* V4GeSiN2 in P-6m2, hexagonal, neutral vanadium vacancy (Vac_{V}) (site 2 of 2), 32 atoms/cell: DFT-r2SCAN average displacement of first-nearest-neighbor atoms away from the defect site -0.010 Å, maximum host-atom displacement 0.068 Å
* TiCo2Al2 in I4mm, tetragonal, (100) surface plane, film thickness 11.2 Å: DFT-PBEsol net magnetic moment μ 0.24 μ_B/atom
* LaIr2Al3 in Cmcm, orthorhombic, (110) surface plane, film thickness 6.2 Å: DFT-HSE06 (remark: doubtful: it includes the strain energy of another functional's geometry) specific surface energy 1.65 J/m^2
* NiNbO4 in I41md, tetragonal: DFT-PBEsol net magnetic moment μ 0.17 μ_B/atom
* Ba2LaRuO6 in R-3, rhombohedral, C-on-O substitution (CO), substitution level 1/18: DFT-PBEsol (remark: not the ground state) substitutional energy 5.61 eV
* NiWO4 in P2/c, Gd substituting for W, 1 in 4: DFT-r2SCAN (remark: not the ground state) calculated highest occupied to lowest unoccupied eigenvalue gap 0.000 eV
* hafnium germanate in C2/c, monoclinic: optB86b-vdW calculated widest band gap in the vicinity of the Fermi level 4.357 eV, calculated highest occupied to lowest unoccupied eigenvalue gap 4.357 eV
* MgZrN2 in I41/amd, tetragonal, (101) surface plane, film thickness 12.0 Å: TM IP 4.25 eV
* Sr2AlNbO6 in Fm-3m, Na substituting for Al, 1 in 4: DD-RSH-CAM (remark: doubtful) calculated widest band gap in the vicinity of the Fermi level 2.990 eV
* ZrAgZn2 in Fm-3m, cubic, Mg-on-Zn substitution (MgZn), substitution level 1/16: HISS electronic DOS in a window of about ±0.4 eV centered on the Fermi energy 0.327 states/eV per atom
* Sr3SeTe2 in P-3m1, trigonal: DFT-PBEsol (remark: doubtful: it relaxed to a cell whose proportions differ from the given one's by over 8%) volume 33.8 Å3/atom
* BeSiP2 in Pmn21, orthorhombic: DFT-HSE06 volume 16.6 Å3/atom
* InAl2Ga2Sb5 in Imm2, orthorhombic: MACE-MPA-0+D3(BJ) (machine-learned potential) ΔE_f -0.08 eV atom⁻¹
* RhNbO4 in P2/c, monoclinic, (001) surface plane, film thickness 5.1 Å: vdW-DF-cx calculated energy gap 0.22 eV
* YScAgCu in P4mm, tetragonal, Cd-on-Cu substitution (CdCu), substitution level 1/8: DFT-HSE06 substitutional energy -0.04 eV
* Pt7Cu2 in P-31m, trigonal, neutral Pt vacancy (VPt) (next to 6 Cu and 6 Pt), Pt-rich limit, 27-atom supercell: DFT-HSE06 (remark: doubtful: it includes the strain energy of another functional's geometry) E_form 1.44 eV